compound, case, functional, remark, result
bare GaN (10-10) substrate, "surface N atom (bonded to 3 Ga, and to Mo of the adsorbate; 0.1 Å above the adsorbate-free surface's top heavy atom) beside reacted MoO2Cl2 (split into ClMoO2 (on Ga and N) and Cl (on Ga)), θ = 1.01 nm⁻²", r²SCAN ΔSCF on r²SCAN+rVV10 geometries, "its lab check passed, but had no case like this; other products may be lower", "core-level N 1s binding energy (from the vacuum level of the adsorbate-free surface, calibrated to one measured line) 402.46 eV; core-level N 1s binding-energy shift (relative to the substrate's own line) 0.67 eV; initial-state part of the N 1s shift (relative to the substrate's own line) 0.69 eV; final-state (screening) part of the N 1s shift (relative to the substrate's own line) -0.02 eV"
gaseous Mo(O2CH)2, name: bis(formato)molybdenum, binary-encounter-Bethe (BEB) theory on Hartree-Fock orbitals with an ωB97M-V threshold, not checked against measurements; Hartree-Fock's electronic state may differ from DFT's, total electron-impact ionization cross section at 70 eV 12.7 Å²; total electron-impact ionization cross section at 100 eV 13.0 Å²; total electron-impact ionization cross section at 200 eV 11.2 Å²; total electron-impact ionization cross section at 500 eV 7.04 Å²; total electron-impact ionization cross section at 1000 eV 4.38 Å²
the gas-phase dissociation TeMe(SMe) → TeMe + SMe, -, PBE0-D3(BJ)//ωB97X-D3(BJ), not checked against measurements, bond dissociation energy at 0 K 2.16 eV
"one CO molecule on freestanding O-doped porous monolayer h-BN (one N and the three adjacent atoms removed, O substituting for the 6 rim atoms)", -, transition-state theory on RPBE-D3(0) on r²SCAN+rVV10 geometries, "not checked against measurements; rough, by a factor of ten or more; no tunnelling", "log10 of the rate of crossing the barrier through the sheet in s⁻¹ (per opening, from the gas at 1 bar, 25 °C) -12.2; log10 of the rate of crossing the barrier through the sheet in s⁻¹ (per opening, from the gas at 1 bar, 400 °C) -2.7"
unsupported 4-cation-layer (001) slab cleaved from ferroelectric o-HfO2 (Pca21), "polar axis [001], H2O-covered surfaces (2 H2O/26 Å² each)", r²SCAN+rVV10, not checked against measurements; it may have no barrier to the lower form; only metastable, mean bond length in cation layer 1 (counted from the polarization's positive face) 2.123 Å; mean bond length in cation layer 2 (counted from the polarization's positive face) 2.123 Å; mean bond length in cation layer 3 (counted from the polarization's positive face) 2.114 Å; mean bond length in cation layer 4 (counted from the polarization's positive face) 2.120 Å
N vacancy near the interface of Si3N4 on the polar faces of Al0.25Ga0.75N, "3.4 Å into the amorphous Si3N4 from interface 1, the metal face, (0001), of Al0.25Ga0.75N against Si3N4, total charge +2, reaction: H in the N vacancy → the vacancy + H on a nearby anion", r2SCAN, one path at one site in one model; only H's modes are counted; not checked against measurements, zero-point correction to the forward barrier (with hydrogen) -0.070 eV; zero-point correction to the forward barrier (with deuterium) -0.049 eV; zero-point correction to the reverse barrier (with hydrogen) -0.193 eV; zero-point correction to the reverse barrier (with deuterium) -0.136 eV; zero-point correction to the reaction energy (with hydrogen) 0.123 eV; zero-point correction to the reaction energy (with deuterium) 0.087 eV
the reaction RhH(CO)2* → Rh(CO)2* + H* on Rh(111), -, rev-vdW-DF2, this method puts whole depositions too far uphill, reaction energy (each species adsorbed separately) -0.13 eV
gaseous Pd(O2CH), name: (formato)palladium, ωB97M-V//ωB97X-D3(BJ), lacks the spin-orbit correction, change in the anion's energy on relaxing from the neutral's geometry (the anion is rearranged) -0.53 eV